TeSeO$_{4}$ (Cc); r2SCAN meta-GGA; avg. Bader charge (Te) 2.53 e; avg. Bader charge (Se) 2.10 e; avg. Bader charge (O) -1.16 e
KVO$_{2}$(HPO$_{4}$) (Pbca); r2SCAN meta-GGA; occupation n_3p per P atom 1.1; centroid of the occupied P 3p PDOS (E$_{VBM}$ = 0) -4.88 eV; occupation n_2p per O atom 4.9; centroid of the occupied O 2p PDOS (E$_{VBM}$ = 0) -2.40 eV
SrAu$_{2}$In$_{2}$ (Pnma); r2SCAN meta-GGA; reflection dip wavelength λ$_{dip}$ 410 nm; reflectance at the dip 45 %
Ni$_{2}$VTeSe$_{2}$ (P2$_{1}$/m); r2SCAN+rVV10; bulk modulus K 32 GPa
Pb$_{2}$Mn$_{2}$CrO$_{9}$ (P$\bar{1}$); r2SCAN+U; modulus of elasticity in shear 34.1 GPa; Young modulus 87.5 GPa; Poisson's ratio σ 0.28; ρ 6.51 g cm⁻³; bulk modulus of elasticity 58.0 GPa; elastic anisotropy (universal index) 1.9
Mg$_{2}$RhIn$_{2}$ (I4$_{1}$/amd); r2SCAN meta-GGA; average volume per atom 21 Å3/atom
ReOF$_{4}$ (C2/c); r2SCAN+rVV10; CBM effective mass 9.10 mₑ
CsCl-type TbZn; r2SCAN meta-GGA; imaginary part of the dielectric constant due to interband transitions at 3 eV 13; imaginary part of the dielectric constant due to interband transitions at 5 eV 5.4
Ni$_{6}$SnTe$_{2}$ (I4mm); r2SCAN meta-GGA (remark: metallic, and in good metals electrons carry most of the heat); B/G 2.36; speed of longitudinal sound waves 4.61 km s⁻¹; transverse wave speed c$_{T}$ 2.40 km s⁻¹; mean acoustic wave velocity 2.68 km s⁻¹; Debye temperature T$_{D}$ 323 K; theoretical minimum κ$_{L}$ 0.86 W/(m K)
hexagonal LiMnBO$_{3}$; r2SCAN+U; occupation n_3d per Mn atom 5.2; centroid of the occupied Mn 3d PDOS (E$_{VBM}$ = 0) -2.50 eV; occupation n_2p per B atom 1.1; centroid of the occupied B 2p PDOS (E$_{VBM}$ = 0) -5.73 eV; occupation n_2p per O atom 5.1; centroid of the occupied O 2p PDOS (E$_{VBM}$ = 0) -4.07 eV
Ac5Pu2S12 (C2/m); r2SCAN+rVV10; net spin moment 0.1 Bohr magnetons per atom
RhCuAl2 (P4/mmm); r2SCAN meta-GGA; hyperbolic spectral bandwidth Δ(ħω) 0.00 eV; mean imaginary part of the interband dielectric function from 800 to 2500 nm 24
BaPbCd2F8 (I-4m2); r2SCAN meta-GGA; ⟨V$_{Bader}$⟩(Ba) 22.8 Å³; ⟨V$_{Bader}$⟩(Pb) 20.6 Å³; ⟨V$_{Bader}$⟩(Cd) 14.6 Å³; ⟨V$_{Bader}$⟩(F) 14.1 Å³
Sr$_{2}$PdPt$_{3}$In$_{4}$ (P$\bar{4}$m2); r2SCAN meta-GGA; average volume per atom 23 Å3/atom
double perovskite Ba$_{2}$InSbO$_{6}$; r2SCAN shifted to the HSE06 gap; α$_{direct}$ at λ = 589 nm 0.00 per μm; η$_{max}$ of an ideal 0.5 μm thick solar cell (direct transitions only) 2.5 %
Y$_{2}$Ni$_{4}$IrGe$_{3}$ (P$\bar{4}$m2); r2SCAN meta-GGA; ⟨V$_{Bader}$⟩(Y) 14.7 Å³; ⟨V$_{Bader}$⟩(Ni) 14.0 Å³; ⟨V$_{Bader}$⟩(Ir) 20.8 Å³; ⟨V$_{Bader}$⟩(Ge) 17.1 Å³